First-principles data

Calculations on the V_Ta–H complex in N5 Ta4 (I4/m) (nearest neighbors of H: 1 N) with DFT-r2SCAN yield a net Bader charge of hydrogen of 0.49 e and a V$_{Bader}$(H) of 2.1 Å3.
With DFT-r2SCAN, we obtain for the V_N–H complex in N2 Ta1 Ti1 (I4$_{1}$/amd) (H with 3 Ti and 3 Ta neighbors) (remark: the real crystal is probably full of vacancies, unlike this ideal one) a net Bader charge of hydrogen of -0.77 e and a V$_{Bader}$(H) of 4.6 Å3.
Calculations on one H sitting in an O vacancy of amorphous Sn-Zn oxide having Sn:Zn = 1:1 (Sn–H configuration (1.74 Å), 2.89 Å between H and the closest O, charge state q = 0) with DFT-r2SCAN (remark: a learned potential made the glass) yield a q$_{Bader}$(H) of -0.38 e.
Calculations on V_O containing one H in amorphous In_1Ga_1Sn_1O_x (Sn–H configuration (1.73 Å), 2.17 Å between H and the closest O, charge state q = 0) with DFT-r2SCAN (remark: a learned potential made the glass) yield a q$_{Bader}$(H) of -0.42 e.
Calculations on one H sitting in an O vacancy of amorphous In-Y oxide having In:Y = 5:1 (H bound to a pair of In atoms at distances of 1.81 and 2.08 Å, q = 0, no O closer to H than the one at 2.50 Å) with DFT-r2SCAN (remark: a learned potential made the glass) yield a q$_{Bader}$(H) of -0.44 e.